formula; space group; system; theory; remark; result
an adlayer of SiF on Si-terminated NiSi2(111); -; 1.15 nm² cell; rev-vdW-DF2; "not checked against measurements; lies above a mixture of thinner and denser layers in rev-vdW-DF2"; integral formation energy per adsorbate at 2.6 nm⁻² coverage, vs. HF(g), SiH4(g) and H2(g) -1.36 eV
gas-phase ion-pair formation e⁻ + Mo(Me-amd) → Mo⁺ + Me-amd⁻ + e⁻; -; Me-amd: N,N'-dimethylacetamidinato; ωB97M-V//ωB97X-D3(BJ); not checked against measurements; 0 K thermochemical limit for the reaction 7.92 eV
the reaction CH3CH2OH* → CH2CH2OH* + H* on Mo(110) precovered with 10.7 F per nm²; -; 1.12 nm² cell; optB88-vdW//rev-vdW-DF2; "the same calculation in rev-vdW-DF2 missed its lab check on clean surfaces' barriers; the layer has a lower arrangement that the search missed; the layer rearranges into a higher form than its reference, and a lower one may exist; any barrier to entering the layer is left out"; transition-state energy relative to the gas-phase reactant -0.31 eV
single Cl-for-O substitution in amorphous-phase Ga2O3; -; at an O site with original Ga–O bond lengths of 1.81, 1.89 and 1.90 Å; HSE06; "a learned potential made the glass; not checked against measurements; one site in one model"; "reaction energy for filling the oxygen vacancy with ½Cl2 (charge state 0 → +1, Fermi level at the CBM, negative if favorable) -0.13 eV; reaction energy for filling the oxygen vacancy with ½Cl2 (charge state +2 → +1, Fermi level at the CBM, negative if favorable) -3.19 eV"
SiO2 on Si0.75Ge0.25(001) strained to Si; -; Si dangling bond (backed by two Si and one Ge, a model of the Pb1 centre) near the interface, 1.0 Å into the Si0.75Ge0.25 from interface 1, total charge 0, reaction: Si-H + H2O → Si-OH + H2; HSE06; "one path at one site in one model; not checked against measurements"; forward barrier height 2.15 eV
CoSi2; #225; Re incorporated on the Co sublattice (Re_Co); PBEsol; not checked against measurements; "defect formation energy relative to the lowest-energy Re site at the Co-rich limit where a native defect becomes spontaneous 1.20 eV; defect formation energy relative to the lowest-energy Re site at the Si-rich limit where a native defect becomes spontaneous 0.34 eV; formation energy relative to the most stable Re site, at the midpoint of the chemical potential range 0.77 eV"
V_O + Cl near the interface of a-SiO2 on a-InGaZnO4 (model 2); -; depth in a-SiO2 = 1.7 Å, relative to interface 1; HSE06; "one site in one model; this method missed its lab check"; isotropic part of the 29Si hyperfine tensor at the atom with the largest spin, charge state 0 -1185.2 MHz
the aqueous cleavage of the Ge-O bond of Ge(OH)3-OSiH3 (a cluster model of SiGe's oxide) by HF2⁻; -; 3 further explicit waters, etchant at 1 mol/L, associative path; ωB97M-V/SMD//B3LYP-D4; this method missed its lab check; "electronic complexation energy (reactant complex minus separated reactants) -59.2 kJ mol⁻¹; electronic energy of TS1 (Ge–F bond formation) relative to the isolated reactants -47.3 kJ mol⁻¹; electronic energy of the intermediate adduct with respect to the isolated reactants -71.5 kJ mol⁻¹; ΔE(TS2, Ge–O cleavage + H transfer) vs. separated reactants -40.7 kJ mol⁻¹; ΔEel(separated reactants → product complex) -94.3 kJ mol⁻¹"
N(CH3)2 on CoAl(110) with mixed Al/Co termination; -; slab area 0.91 × 10⁻¹⁴ cm² per cell; rev-vdW-DF2; the program warned about an electronic state; "work function at an adsorbate density of 5.5 nm⁻² 3.53 eV; average Bader charge per adsorbate at a coverage of 5.5 nm⁻² -0.72 e"
gas-phase dissociative electron attachment e⁻ + YCl3(SMe2) → YCl2(SMe2)⁻ (as loosely held pieces) + Cl; -; -; r2SCAN-D4//ωB97X-D3(BJ); "not checked against measurements; a ground state's spin is unsure"; 0 K thermochemical limit for the reaction 5.18 eV
fivefold site of GaF3(01-12); -; ligand transfer F* + HCl → Cl* + HF, which hands Cl to a top Ga atom (originally bonded to 5 F), periodic surface cell, 2.01 nm² in area; RPBE//r2SCAN+rVV10; "not checked against measurements; the ligand ends on another atom"; reaction energy from the separated reactants to the separated products -0.12 eV
α-cristobalite SiO2(101) with 4.9 single silanols per nm²; -; "reaction O-Mo(NtBu)2(NMe2)* + H2O → O-Mo(NtBu)2(OH)* + HNMe2 (co-reactant's ligand exchange; following O-H* + Mo(NtBu)2(NMe2)2 → O-Mo(NtBu)2(NMe2)* + HNMe2; the grafted Mo is bonded to one O of the surface), 1.63 nm² cell"; transition-state theory on HSE06-D3(BJ)//r2SCAN+rVV10; "r2SCAN+rVV10 missed its lab check on barriers; the products lie above the transition state"; "common logarithm of the rate constant in s⁻¹ for the adsorbed reactant to cross the barrier at 300 °C 7.2; common logarithm of the rate constant in s⁻¹ for the adsorbed reactant to cross the barrier at 400 °C 7.9"
amorphous In-Ga-Zn oxide (In:Ga:Zn = 2:1:3); -; "In atom (bonded to 6 O; 3.24 Å from the defect) at interstitial H (charge -1; as H on metal; nearest metals In at 1.8 Å, In at 2.5 Å, In at 2.9 Å, In at 3.2 Å and Zn at 3.3 Å)"; LAK on r2SCAN geometries; "such values missed their lab check, which had only other elements; a learned potential made the glass; usually not the lowest form at this charge"; ¹¹⁵In quadrupolar coupling constant C_Q 133 MHz
Hf0.5Zr0.5O2, polar orthorhombic phase (Pca21); -; coherently strained (111) film, 0% biaxial, disorder represented by one Hf16Zr16O64 quasirandom cell, single ferroelectric domain, 1-axis long, 3-axis parallel to the fluorite-referenced polarization; PBEsol; not checked against measurements; "piezoelectric coefficient e33 -1.44 C/m²; piezoelectric coefficient e31 -1.54 C/m²; piezoelectric coefficient e32 -1.58 C/m²; piezoelectric coefficient e15 -0.24 C/m²; piezoelectric coefficient e24 0.73 C/m²"
molybdenite (MoS2); #194; Ag incorporated on the Mo sublattice (Ag_Mo); HSE06; less sure for a partly filled d or f shell; "charge-state transition level (-/0) referenced to the VBM 0.54 eV; charge-state transition level (-/0) under the CBM 0.91 eV; charge-state transition level (2-/-) referenced to the VBM 1.15 eV; charge-state transition level (2-/-) under the CBM 0.30 eV"
bare Ru(0001) slab; -; "reaction [C5H7O2]* + Ru(tmm)(CO)3 → [C5H7O2]Ru(tmm)(CO)2* + CO (Ru(tmm)(CO)3 = tricarbonyl(trimethylenemethane)ruthenium) at a full inhibitor layer of acetylacetone (enol) (bound by Hacac → C5H7O2* + ½ H2; 2.5 per nm²), less one molecule per cell,, 1.57 nm² of surface per supercell"; rev-vdW-DF2//r2SCAN+rVV10; "not checked against measurements; the top may be a constrained point on the way into the layer"; ΔE‡ relative to the separated reactants 0.28 eV
aqueous SiH2(SiH3)–Br + H2O reaction (Si–Br cleavage, cluster model of Si following a halogen etch); -; 3 additional explicit water molecules, pure water, associative mechanism; ωB97M-V/SMD//B3LYP-D4; "this method missed its lab check; in ωB97M-V/SMD it lies below a neighboring minimum, so is no barrier from that side"; ΔG‡ of the second TS (Si–Br scission with H transfer, 25 °C) measured from the separated reactants 8.2 kJ mol⁻¹
8-formula-unit perovskite CaTiO3 cell containing 1 Mg and 2 Ta in place of Ti atoms; -; relaxed to zero stress, lowest-energy configuration sampled, SG P1; PBEsol; not checked against measurements; "lowest zone-centre optical mode frequency (40-atom cell, LO–TO splitting neglected) 74 cm⁻¹; maximum zone-center optical frequency ω_max for the 40-atom cell excluding LO-TO splitting 825 cm⁻¹"
amorphous 2:1:1 indium-gallium-zinc oxide; -; "O atom (bonded to 1 In and 2 Ga; 3.60 Å from the defect) at interstitial H (charge +1; as a hydroxyl; nearest metals Ga at 2.5 Å, In at 2.7 Å, In at 3.0 Å, In at 3.3 Å and Zn at 3.5 Å)"; LAK on r2SCAN geometries; "such values missed their lab check; a learned potential made the glass"; ¹⁷O quadrupole coupling constant (C_Q) 4.69 MHz
5-layer stack of BN in Ab Ca Ac Ca Ab stacking; -; site order: bottom to top, uppercase = anion; rev-vdW-DF2; not checked against measurements; "vacuum-aligned VBM (upper-side vacuum) -5.908 eV; conduction-band minimum (CBM) measured from the upper-surface vacuum level -1.652 eV"
dissociative electron attachment to gas-phase RhClBr yielding RhCl⁻ + Br; -; -; ωB97M-V//ωB97X-D3(BJ); "not checked against measurements; spin-contaminated"; 0 K thermochemical limit for the reaction 0.94 eV
P atom occupying an W site in amorphous W2N; -; averaged over the different sites; RPBE on r2SCAN geometries; "not checked against measurements; a learned potential made the glass; some hops end in hardly any well; only 2 sites gave a value; sites were chosen for an easy hop of the host's atom"; Em into a neighbouring V_W 1.49 eV
corundum (Al2O3); -; Br incorporated on the O sublattice (Br_O), total spin moment of 1 μB in the +4 charge state and 2 μB in the +3 charge state, with a metastable structure in the +3 charge state; HISS; "it has rearranged away from the named sites; one charge is never the lowest (negative U); the spin is unsure; an unsure charge correction; this method missed its lab check"; "charge-state transition level (3+/4+) referenced to the VBM 2.05 eV; charge-state transition level (3+/4+) under the CBM 7.40 eV"
bare W(110) slab; -; "reaction HfCp(NMe2)3 → C11H22HfN3* + H* (by C-H scission; HfCp(NMe2)3 = (cyclopentadienyl)tris(dimethylamido)hafnium) at a full inhibitor layer of trimethylamine (bound by NMe3 → C3H8N* + ½ H2; 3.4 per nm²), 1.48 nm² slab cell, gas phase at 10 Pa"; transition-state theory on optB88-vdW//r2SCAN+rVV10; "not checked against measurements; the inhibitors move aside, over an unknown barrier; with estimated vibrations"; "Arrhenius parameter Ea for the rate constant from the adsorbed state at 250 °C 1.51 eV; log10 of the rate constant from the adsorbed state in s⁻¹ at 250 °C -6.3; decadic logarithm of the reaction probability per incident molecule at 250 °C -18.1"
unsupported (101) nanosheet comprising 6 cationic layers of t-HfO2 (P42/nmc); -; Miller indices based on a 3.6 × 3.6 × 5.2 Å unit cell, unpassivated, 2 Lu_Hf + 1 V_O per 45 Å² cell, Lu in the first subsurface cation layer; PBEsol on r2SCAN+rVV10 geometries; "not checked against measurements; the doped film is only metastable"; "solution energy (taking up bixbyite Lu2O3 and giving off monoclinic HfO2) -0.594 eV per Lu; change in vacuum-level discontinuity on dopant incorporation (surface near the dopants minus remote surface) -0.94 eV"
Co; #194; H diffusing interstitially, ferromagnetic, no tunneling, in the fastest direction, nearly isotropic, under 1 bar of H2, as if the solution stayed dilute and no compound formed; RPBE + harmonic transition-state theory; this method missed its lab check on activation energies; "base-10 logarithm of the permeability in atoms per meter per second at 100 °C 9.0; base-10 logarithm of the permeability in atoms per meter per second at 400 °C 13.7; base-10 logarithm of the permeability in atoms per meter per second at 800 °C 15.8"
Hf0.5Zr0.5O2 (Pca2₁) doped with Ce at 6.25% of the cation sublattice; -; film orientation (111), biaxial strain -2%, one Hf15Zr15Ce2O64 SQS, switching path: uniform, via Pbcm, oxygen through the cation planes; PBEsol; not checked against measurements; "ΔEsw (switching barrier) 131.7 meV per formula unit; energy of the switched state relative to the initial state, with the dopant sites unchanged 5.9 meV per formula unit; spontaneous polarisation along c, taken as half the switched charge 66.9 μC/cm2"
reaction AlCpI* → Al(Cp)* + I* on RhAl(110); -; -; non-spin-polarized r2SCAN+rVV10//rev-vdW-DF2 in VASP; "the same calculation in rev-vdW-DF2 missed its lab check; these minima needn't be the lowest"; "intrinsic forward barrier from the minimum immediately before the transition state 0.119 eV; reverse barrier height measured from the first local minimum past the saddle point 1.202 eV"
OH-terminated amorphous Ta2O5 (4.7 OH nm⁻²); -; "reaction [C4H12NSi]* + Ru(tmm)(CO)3 → [C4H12NSi]Ru(tmm)(CO)2* + CO (Ru(tmm)(CO)3 = tricarbonyl(trimethylenemethane)ruthenium) at a full inhibitor layer of bis(dimethylamino)dimethylsilane (bound by SiMe2(NMe2)2 + H* → SiC4H12N* + C2H7N; 3.1 per nm²), less one molecule per cell,, 1.27 nm² slab cell, gas phase at 10 Pa"; transition-state theory on HSE06-D3(BJ)//r2SCAN+rVV10; "not checked against measurements; an unconfirmed saddle; one patch of a glass that a learned potential made; the slab has a lower form; with estimated vibrations"; log10 of the rate constant from the adsorbed state in s⁻¹ at 250 °C -6.4
polar orthorhombic ZrO2 (space group Pca2_1) with compensating V_O on 3.12% of O sites and La on 12.5% of cation sites, the dopants filling adjacent cation planes normal to the b axis in turn; -; polarization flipped uniformly in a stress-free Zr28La4O62 cell, Pbcm route with oxygen moving to the other side of the cation planes; HSE06 on r2SCAN+rVV10 geometries; "not checked against measurements; includes an atom's hop to another site"; ΔEsw (switching barrier) 136.5 meV per formula unit
hydroxylated m-HfO2(-111) with 2.3 terminal and 2.3 bridging OH groups per nm²; -; "band of the antisymmetric Hf-O stretch of O bonded to two Hf (mixed with the antisymmetric Hf-O stretch of O bonded to three Hf; one mode per cell) at the reacting site after the step O-H* + O-HfCl3* → (O)2HfCl2* + HCl (earlier: HfCl4 binds at O-H and loses Cl as HCl), computational cell 1.3 nm² in area"; r2SCAN+rVV10; the product may have lower forms; "mean length of the bonds involved in the stretch 1.897 Å; longitudinal Cartesian force constant between the bonded atoms 25.2 eV/Å²; share of the assigned vibration in the band 57 %"
4H-SiC; -; Ba incorporated on the C sublattice (Ba_C), substitutional site 2b, coordination number 4 with Si ligands, mean bond length at the site 1.88 Å; HSE06; "an unsure finite-size correction; a charge may not be stable; the host's gap may be too narrow"; "charge-state transition level (4+/5+) referenced to the VBM 0.55 eV; charge-state transition level (4+/5+) under the CBM 2.59 eV"